Calculated properties

We ran GGA-PBEsol on P on W's site at the 1/2⟨111⟩ screw dislocation in W (Im-3m) (1/2⟨111⟩ dislocation, line along ⟨111⟩, one defect every 8.2 Å along the dislocation) (remark: the same calculation in r2SCAN missed its lab check) and found that its binding energy to the dislocation (positive = attractive) is 1.15 eV. When P on N's site at the threading mixed (a+c) dislocation in GaN (P63mc) (Burgers vector 1/3⟨11-23⟩, line along [0001], glide plane (1-100), lowest core structure found, one defect per 10.4 Å of line) is calculated with HSE06 on r2SCAN geometries (remark: the same calculation in r2SCAN missed its lab check in Si; the core shifts or is rebuilt, so it depends on the defects' spacing; may not be converged with the cell's size; the clean core glided as it trapped holes), the E_b to the dislocation (E_b > 0 attractive), E_F − E_VBM = 1 eV is 3.98 eV and the E_b to the dislocation (E_b > 0 attractive), E_F − E_VBM = 2.79 eV is 3.17 eV. We ran RPBE on PBEsol geometries on interstitial S at the basal ⟨a⟩ edge dislocation in Ru (P63/mmc) (dislocation with 1/3⟨11-20⟩ Burgers vector on the (0001) slip plane, line parallel to ⟨1-100⟩, supercell length 9.3 Å per defect along the line) (remark: the same calculation in r2SCAN missed its lab check in other metals) and found that its binding energy to the dislocation (positive = attractive) is 4.73 eV. We ran r²SCAN on interstitial C at the perfect 60° dislocation in Si (Fd-3m) (Burgers vector 1/2⟨110⟩, line along ⟨110⟩, glide plane (111), core structure: glide set, with a 5/7 ring and its core atoms paired along the line, one defect per 15.4 Å of line) (remark: this method missed its lab check; the clean dislocation would itself be charged) and found that its segregation energy to the dislocation for charge state 0, sign chosen so that positive means attraction is 1.95 eV. We ran RPBE on PBEsol geometries on interstitial H at the 1/2⟨111⟩ 71° mixed dislocation in Mo (Im-3m) (Burgers vector 1/2⟨111⟩, line along ⟨111⟩, glide plane (110), one defect per 8.1 Å of line) (remark: the same calculation in r2SCAN missed its lab check in other metals) and found that its binding energy to the dislocation (positive = attractive) is 0.66 eV. We ran r²SCAN on F on C's site at the Si core of the basal 90° Shockley partial in SiC (P63mc) (4H polytype, Burgers vector 1/3⟨1-100⟩, line along ⟨11-20⟩, glide plane (0001), core structure: glide set, with the double-period reconstruction, one defect per 12.3 Å of line) (remark: this method missed its lab check in Si) and found that its E_b to the dislocation (E_b > 0 attractive), E_F − E_VBM = 0.48 eV is 1.82 eV and its E_b to the dislocation (E_b > 0 attractive), E_F − E_VBM = 2.4 eV is 3.41 eV. We ran RPBE on PBEsol geometries on Zn on Ir's site at the 1/2⟨110⟩ 60° dislocation in Ir (Fm-3m) (b = 1/2⟨110⟩, line direction ⟨110⟩, slip plane (111), defect spacing of 8.1 Å along the line) (remark: the same calculation in r2SCAN missed its lab check in other metals) and found that its binding energy to the dislocation (positive = attractive) is 0.53 eV. We ran HSE06 on r2SCAN geometries on Be on In's site at the In core of the 90° Shockley partial in InP (F-43m) (Burgers vector 1/6⟨112⟩, line along ⟨110⟩, glide plane (111), core structure: glide set, with the double-period reconstruction, one defect per 16.7 Å of line) (remark: the same calculation in r2SCAN missed its lab check in Si; includes the potential of a charged line, which depends on the cell) and found that its E_b to the dislocation, attraction positive, E_F − E_VBM = 64% of E_g, q = +1 at the core and -1 in the bulk is 0.81 eV and its segregation energy to the dislocation for charge state -1, sign chosen so that positive means attraction is -0.07 eV. We ran r2SCAN on PBEsol geometries on interstitial He at the 1/2⟨110⟩ edge dislocation in Cu (Fm-3m) (b = 1/2⟨110⟩, line direction ⟨112⟩, slip plane (111), defect spacing of 8.7 Å along the line) (remark: this method missed its lab check) and found that its binding energy to the dislocation (positive = attractive) is 0.92 eV. We ran r2SCAN on RPBE geometries on interstitial O at the prismatic ⟨a⟩ edge dislocation in Co (P63/mmc) (Burgers vector b = 1/3⟨11-20⟩, dislocation line ∥ [0001], glide plane (1-100), defect spacing along the line 8.2 Å) (remark: this method missed its lab check in other metals; this method wrongly puts fcc cobalt below hcp) and found that its binding energy to the dislocation (positive = attractive) is 1.15 eV. When C on As's site at the As core of the 30° Shockley partial in GaAs (F-43m) (Burgers vector 1/6⟨112⟩, line along ⟨110⟩, glide plane (111), core structure: glide set, with its core atoms paired along the line, one defect per 16.0 Å of line) is calculated with r²SCAN (remark: this method missed its lab check in Si; includes the potential of a charged line, which depends on the cell), the segregation energy to the dislocation for charge state -1, sign chosen so that positive means attraction is 0.54 eV. We ran HSE06 on r2SCAN geometries on Zn on Ge's site at the 90° Shockley partial in Ge (Fd-3m) (Burgers vector 1/6⟨112⟩, line along ⟨110⟩, glide plane (111), core structure: glide set, with the double-period reconstruction, one defect per 16.1 Å of line) (remark: the same calculation in r2SCAN missed its lab check in Si; an electronic state is unsure) and found that its segregation energy to the dislocation for charge state -2, sign chosen so that positive means attraction is 0.56 eV.